{"formula": "rhombohedral Pt3Cu5", "sg": "R-3m, rhombohedral", "case": "Co incorporated on the Pt sublattice (Co(Pt)), 1 in 12", "xc": "GGA-PBEsol", "average DOS within approximately ±0.4 eV of the Fermi level [states/eV per atom]": 0.574, "DOS spin polarization near E_F [%]": -14.13, "highest spin moment of any atom [μB]": 1.614}
{"formula": "Zr6IrSb2", "sg": "P31m", "xc": "r²SCAN+SOC", "average DOS within approximately ±0.4 eV of the Fermi level [states/eV per atom]": 0.732}
{"formula": "orthorhombic PtAuAg2", "sg": "Pmm2, orthorhombic", "case": "Cu incorporated on the Ag sublattice (Cu(Ag)) (next to 6 Ag, 4 Au and 2 Pt), 1 in 16", "xc": "HSE", "average DOS within approximately ±0.4 eV of the Fermi level [states/eV per atom]": 0.266}
{"formula": "tetragonal MnFe2Pt", "sg": "I4/mmm, tetragonal", "case": "Cu incorporated on the Fe sublattice (Cu(Fe)), 1 in 18", "xc": "GGA-PBEsol", "remark": "not the ground state", "average DOS within approximately ±0.4 eV of the Fermi level [states/eV per atom]": 1.128, "DOS spin polarization near E_F [%]": -0.91, "net magnetic moment of the simulation cell (spin only) [μB]": 74.98, "highest spin moment of any atom [μB]": 3.131}
{"formula": "Pb2AsI", "sg": "R3m", "xc": "AM05", "average DOS within approximately ±0.4 eV of the Fermi level [states/eV per atom]": 0.100}
{"formula": "monoclinic Sn5Ge7", "sg": "P2, monoclinic", "xc": "HSE", "average DOS within approximately ±0.4 eV of the Fermi level [states/eV per atom]": 0.037}
{"formula": "Zr3SSe3Te2", "sg": "P3m1", "case": "Sc substituting for Zr (site 3 of 3), 1 in 12", "xc": "r²SCAN+D3(BJ)", "average DOS within approximately ±0.4 eV of the Fermi level [states/eV per atom]": 0.171}
{"formula": "Hf5Ge3N", "sg": "P63/mcm", "xc": "vdW-DF3-opt2", "average DOS within approximately ±0.4 eV of the Fermi level [states/eV per atom]": 0.402}
{"formula": "monoclinic Mg2La3Ga9", "sg": "C2/m, monoclinic", "case": "neutral La vacancy (V(La)) (next to 14 Ga and 2 Mg), 28-atom cell", "xc": "GGA-PBEsol", "average DOS within approximately ±0.4 eV of the Fermi level [states/eV per atom]": 0.398}
{"formula": "La5Ga2Sn", "sg": "I4/mcm", "case": "neutral Sn-on-Ga antisite, 32-atom cell", "xc": "r²SCAN+SOC", "average DOS within approximately ±0.4 eV of the Fermi level [states/eV per atom]": 0.959}
{"formula": "TaW3S7Se", "sg": "Pm", "case": "neutral S vacancy (site 6 of 7), 24-atom cell", "xc": "BEEF-vdW", "average DOS within approximately ±0.4 eV of the Fermi level [states/eV per atom]": 0.320}
{"formula": "trigonal Au3Ag5In4", "sg": "P3m1, trigonal", "case": "neutral Ag-on-In antisite (Ag(In)) (site 2 of 4), 48-atom cell", "xc": "r²SCAN", "average DOS within approximately ±0.4 eV of the Fermi level [states/eV per atom]": 0.283}